compound; symmetry; case; functional; remark; result
trigonal TiNb3Al2C2; P3m1, no. 156; phosphorus-on-carbon substitution (next to 6 Nb), 1 of 8 replaced; LDA; -; density of states within about 0.4 eV of the Fermi level 0.402 states/eV per atom
TiMoSe2Te2; P-6m2; -; LDA; -; density of states within about 0.4 eV of the Fermi level 0.508 states/eV per atom
hexagonal MoCu2Rh; P-6m2, no. 187; manganese-on-molybdenum substitution, with 25% manganese; PBE; -; density of states within about 0.4 eV of the Fermi level 0.865 states/eV per atom
orthorhombic PtCu3Al8; C222, no. 21; neutral vacancy on the copper sublattice (site 2 of 3), supercell of 36 atoms; RPBE; -; density of states within about 0.4 eV of the Fermi level 0.375 states/eV per atom
orthorhombic IrPt2NiAl4; Pmm2, no. 25; cadmium-on-aluminum substitution (next to 6 Al, 2 Ir and 6 Pt), with 25% cadmium; r2SCAN; -; density of states within about 0.4 eV of the Fermi level 0.324 states/eV per atom
monoclinic ordered W0.5Mo0.5Te2; P21/m, no. 11; antimony-on-tellurium substitution (site 1 of 4), with 12.5% antimony; LDA; -; density of states within about 0.4 eV of the Fermi level 0.344 states/eV per atom
TiGeSi; Fdd2; Ga substituting for Si, 1 in 12; r2SCAN; -; density of states within about 0.4 eV of the Fermi level 0.353 states/eV per atom
β-Pd2As; -; germanium-on-arsenic substitution (site 1 of 2), with 11.1% germanium; AM05; -; density of states within about 0.4 eV of the Fermi level 0.483 states/eV per atom
hexagonal NbSSe; P-6m2, no. 187; neutral sulfur self-interstitial, supercell of 36 atoms; GFN1-xTB (tight binding); -; density of states within about 0.4 eV of the Fermi level 0.906 states/eV per atom
rhombohedral In2Ga2AsSb3; R3m, no. 160; silicon-on-indium substitution (site 2 of 2), 1 of 8 replaced; PBE; -; density of states within about 0.4 eV of the Fermi level 0.113 states/eV per atom
Mo6SnS8 Chevrel phase; -; -; PBEsol; doubtful; density of states within about 0.4 eV of the Fermi level 0.471 states/eV per atom
CrMnSb2; P-3m1; -; revPBE; -; "density of states within about 0.4 eV of the Fermi level 0.579 states/eV per atom; spin polarisation near the Fermi level 13.27 %; largest spin moment on one atom 3.400 μB"
orthorhombic GaAl2NAs2; Imm2, no. 44; neutral aluminum-on-gallium antisite defect, supercell of 30 atoms; PBE; -; density of states within about 0.4 eV of the Fermi level 0.043 states/eV per atom
cubic CsRbSb2O6; Fm-3m, no. 225; thallium-on-rubidium substitution, 1 of 4 replaced; r2SCAN; doubtful; density of states within about 0.4 eV of the Fermi level 0.084 states/eV per atom
orthorhombic HfVO4; Cmmm, no. 65; -; WC; doubtful; "density of states within about 0.4 eV of the Fermi level 0.428 states/eV per atom; spin polarisation near the Fermi level 99.00 %"
trigonal HfZrTiSe6; P3m1, no. 156; -; rev-vdW-DF2; -; density of states within about 0.4 eV of the Fermi level 0.205 states/eV per atom
trigonal CoAg2Al3; P3m1, no. 156; boron-on-aluminum substitution (site 3 of 3), 1 of 12 replaced; PBE; -; "density of states within about 0.4 eV of the Fermi level 0.476 states/eV per atom; spin polarisation near the Fermi level -3.81 %; net spin moment of the cell 0.349 μB; largest spin moment on one atom 0.178 μB"
hexagonal ThCoSn; P-62m, no. 189; gallium-on-tin substitution, 1 of 9 replaced; r2SCAN; -; density of states within about 0.4 eV of the Fermi level 0.450 states/eV per atom
monoclinic ordered PtS0.25Se1.75; Pm, no. 6; -; r2SCAN+rVV10; -; density of states within about 0.4 eV of the Fermi level 0.170 states/eV per atom
rutile MoO2; P42/mnm, no. 136; -; LDA; -; "density of states within about 0.4 eV of the Fermi level 0.764 states/eV per atom; spin polarisation near the Fermi level 22.52 %; largest spin moment on one atom 1.282 μB"
WGe2; I4/mmm; neutral W vacancy, 27-atom cell; PBE; -; density of states within about 0.4 eV of the Fermi level 0.252 states/eV per atom
tetragonal LaRu2Si2; I4/mmm, no. 139; neutral vacancy on the silicon sublattice, supercell of 25 atoms; PBEsol; -; density of states within about 0.4 eV of the Fermi level 0.632 states/eV per atom
cubic RbAgF3; Pm-3m, no. 221; neutral vacancy on the silver sublattice, supercell of 35 atoms; PBEsol; -; density of states within about 0.4 eV of the Fermi level 0.247 states/eV per atom
hexagonal SrAlSi; P-6m2, no. 187; gallium-on-aluminum substitution, 1 of 8 replaced; LDA; -; density of states within about 0.4 eV of the Fermi level 0.400 states/eV per atom
A15 V3Si; Pm-3n; Zn substituting for Si, 25% Zn; PBEsol; doubtful; density of states within about 0.4 eV of the Fermi level 1.248 states/eV per atom
tetragonal LaIrGe3; I4mm, no. 107; silicon-on-germanium substitution (4-fold site), with 16.7% silicon; MS2; -; density of states within about 0.4 eV of the Fermi level 0.306 states/eV per atom
AgAl; P2/m; Au substituting for Ag (next to 10 Ag and 2 Al), 1 in 16; PBE; doubtful; density of states within about 0.4 eV of the Fermi level 0.291 states/eV per atom
MgZn2-type HfAl2; -; neutral boron interstitial, supercell of 36 atoms; AM05; -; density of states within about 0.4 eV of the Fermi level 0.367 states/eV per atom
monoclinic ordered Zr0.5Ti0.5N; C2/m, no. 12; niobium-on-zirconium substitution, with 25% niobium; PBE; -; density of states within about 0.4 eV of the Fermi level 0.402 states/eV per atom
trigonal Sn2S2SeTe; P3m1, no. 156; gallium-on-tin substitution (next to 3 S and 3 Te), 12.5% Ga-doped, at a (0001) biaxial strain of +1% (ordered structure's axes); LDA; doubtful: the average over energy may be far from the value at the Fermi level itself, and can even change the other way; density of states within about 0.4 eV of the Fermi level 0.206 states/eV per atom
HfTiN2; P4/mmm; C substituting for N (next to 2 Hf and 4 Ti), 6.25% C; PBE; -; density of states within about 0.4 eV of the Fermi level 0.383 states/eV per atom
eta-MgZn2; P63/mmc, no. 194; -; PW91; -; density of states within about 0.4 eV of the Fermi level 0.237 states/eV per atom